DFT results

HNEtMe adsorbed on amorphous Al2O3 with 7.2 OH per nm², intact molecule, surface coverage 0.90 nm^-2 | r2SCAN+rVV10 (remark: one small patch, and a learned potential made the glass; the surface is metastable, as it has a lower form) | shortest interfacial N-Al bond, adsorbate N to substrate Al: 2.04 Å | largest C-N bond length change upon adsorption: 0.039 Å | largest C-H bond length change upon adsorption: -0.015 Å
NH3 adsorbed on NiAl(110) exposing both Al and Ni atoms | rev-vdW-DF2 | nearest-neighbour N_ads–Al_surf distance: 2.09 Å | N–H bond length in the adsorbate: 1.03 Å